NbWTa2S6Se2 in Pm / r2SCAN (remark: doubtful: it includes the strain energy of another functional's geometry) / E_form: -1.0 eV per atom
HfCo, film with its surfaces parallel to the (110) planes, about 9 Å thick, with Ga for the outermost Hf / PBEsol / WF: 4.7 eV
NaBiO2 in C2/c / PBE / mean separation ⟨d⟩ between bismuth and its 4 closest neighbors: 2.265 Å
C15b ZrCu5, neutral Cu-site vacancy (V_Cu) (16-fold site), 24-atom cell, Zr-rich / PBE (remark: doubtful: it includes the strain energy of another functional's geometry) / defect formation enthalpy ΔH_f: 2.0 eV
Ba3ZrTi2O9 in Cmm2, neutral O-site vacancy (V_O) (next to 1 Ti and 1 Zr), 30-atom cell / PBE (remark: doubtful: the moment doesn't fit the electron count, so bands are partly filled on this k-mesh) / net spin magnetisation per cell: 1.506 μ_B / max. atomic spin moment m_s: 0.523 μ_B
AgCuAl2O4 in P-6m2, neutral Ag vacancy, 32-atom cell / PBE (remark: doubtful) / net spin magnetisation per cell: 0.061 μ_B / max. atomic spin moment m_s: 0.036 μ_B
HfTi2GeO8 in C222, neutral O-site vacancy (V_O) (next to 1 Ge, 1 Hf and 1 Ti), 36-atom cell, from the pure elements / PBEsol / defect formation enthalpy ΔH_f: 4.4 eV
Al3PSb2 in I-4m2, Se substitutional on P (Se_P), 1 in 5 / PBEsol (remark: doubtful) / net spin magnetisation per cell: 0.240 μ_B / max. atomic spin moment m_s: 0.006 μ_B
AuO2, (001) film, about 7 Å thick, with Sb for the outermost Au / PBEsol (remark: doubtful) / WF: 6.0 eV
Ni2Ge (dinickel germanide) in Pnma, (0 1 0)-oriented surface, 5.7 Å film / r2SCAN / DOS near E_F (about ±0.2 eV): 0.632 states/eV per atom
HfSeTe in P-6m2, Sb substituting for Hf (next to 6 Se), under -0.5% of biaxial strain in the (0001) plane, 25% Sb / rev-vdW-DF2 / DOS near E_F (about ±0.4 eV): 0.567 states/eV per atom
TiInO3 in R3c / PBE / DOS near E_F (about ±0.4 eV): 0.494 states/eV per atom / degree of spin polarisation around E_F: 51.58 % / max. atomic spin moment m_s: 0.418 μ_B
BiSbSeTe2 in R3m, 2D form, 1 layer / optB88-vdW (remark: doubtful: it includes the strain energy of another functional's geometry) / E_form: -0.1 eV per atom
hexagonal diamond silicon (11-20) in P63/mmc, 3.8 Å film, hydrogen-capped / PBE0@PBE / ionization potential (IP): 6.4 eV
ε-Au3In (1 0 0), 4.7 Å film / PBEsol / WF: 4.8 eV
Ru (ruthenium), film with its surfaces parallel to the (111) planes, about 11 Å thick, with Au for the outermost Ru / PBEsol / WF: 5.3 eV